{"formula": "otherwise H-terminated Si(110)", "case": "reaction SiCl4(g) → SiCl3* + Cl* (dissociative adsorption) at two bonded surface atoms (bare Si and bare Si), slab model with a 1.25 nm² lateral cell", "xc": "HSE06-D3(BJ)//r2SCAN+rVV10", "remark": "not checked against measurements", "adsorption energy before reaction (negative if bound) [eV]": -0.52, "reaction energy (from the separated reactants to the product) [eV]": -2.47}
{"formula": "clean Si(001)-2×1, with its top two layers of Ge", "case": "reaction Si2H6(g) → SiH3* + SiH3* (dissociative adsorption; the two halves go to neighbouring atoms of two dimers in one row) at whichever two nearby dimer atoms give the lowest path (bare Ge and bare Ge), 2.36 nm² cell", "xc": "r2SCAN+rVV10", "remark": "not checked against measurements", "adsorption energy before reaction (negative if bound) [eV]": -0.55, "reaction energy (from the separated reactants to the product) [eV]": -1.70, "reaction energy (from the separated reactants to the product, at the best site found) [eV]": -1.95}
{"formula": "Ge(100)-(2×1), with one OH and one H on each dimer, and every OH on the same side of the row", "case": "reaction O-H* + BCl3 → O-BCl2* + HCl (first ligand exchange), 1.28 nm² cell", "xc": "rev-vdW-DF2//r2SCAN+rVV10", "remark": "not checked against measurements", "adsorption energy before reaction (negative if bound) [eV]": -1.36, "reaction energy (from the separated reactants to the separated products) [eV]": -0.75, "reaction energy (from the separated reactants to the adsorbed products, before desorption) [eV]": -0.94, "desorption energy of the gaseous product [eV]": 0.19}
{"formula": "bare Pt(111)", "case": "reaction H2 → H* + H* (dissociative adsorption), 1.07 nm² cell", "xc": "RPBE//r2SCAN+rVV10", "remark": "not checked against measurements; its electronic state is in doubt", "adsorption energy before reaction (negative if bound) [eV]": 0.08, "reaction energy (from the separated reactants to the product) [eV]": -0.53, "reaction energy (from the separated reactants to the product, at the best site found) [eV]": -0.60}
{"formula": "clean β-Ga₂O₃(010)", "case": "ligand transfer O* + SO2Cl2 → O-SO2Cl* + Cl*, which hands Cl to a top Ga atom (originally bonded to 3 O), periodic surface cell, 1.37 nm² in area", "xc": "HSE06-D3(BJ)//r2SCAN+rVV10", "remark": "not checked against measurements; the surface is metastable, as it has a lower form", "adsorption energy before reaction (negative if bound) [eV]": -1.05, "reaction energy (from the separated reactants to the product) [eV]": -4.01}
{"formula": "Cl-terminated α-cristobalite SiO₂(101) (4.9 Cl nm⁻²)", "case": "etch step (*O)3SiCl + HF(g) → (*O)3SiF + HCl(g) (HF replacing Cl), simulation box with 1.63 nm² in-plane area", "xc": "HSE06-D3(BJ)//r2SCAN+rVV10 with a CCSD(T) cluster correction", "remark": "not checked against measurements", "adsorption energy before reaction (negative if bound) [eV]": -0.16, "reaction energy (from the separated reactants to the separated products) [eV]": -0.52, "reaction energy (from the separated reactants to the adsorbed products, before desorption) [eV]": -0.72, "desorption energy of the gaseous product [eV]": 0.20}
{"formula": "clean Si(001)-2×1, with one Sn atom in the nearest like top site that isn't bonded to the site", "case": "reaction AsH3(g) → AsH2* + H* (dissociative adsorption) at the two atoms of one dimer (bare Si and bare Si), 2.36 nm² cell", "xc": "RPBE//r2SCAN+rVV10", "remark": "not checked against measurements; the adsorbed state is at another site", "adsorption energy before reaction (negative if bound) [eV]": -0.41}
{"formula": "clean bixbyite-type In₂O₃(111)", "case": "etch step CF4(g) → CF3 (on 1 O) + F (on 2 In) (CF4 breaking its C-F bond), simulation box with 1.78 nm² in-plane area", "xc": "rev-vdW-DF2//r2SCAN+rVV10", "remark": "not checked against measurements", "adsorption energy before reaction (negative if bound) [eV]": -0.23, "reaction energy (from the separated reactants to the product) [eV]": -1.99}